Simulation summary

According to r2SCAN, a neutral vacancy on the Zr sublattice in Mg-Hf-Zr compound Mg2Hf2Zr [I4/mmm] (25 atoms per supercell) has a mean outward NN displacement Δr around the defect of -0.032 angstrom and a maximum change in position of a host atom of 0.116 angstrom.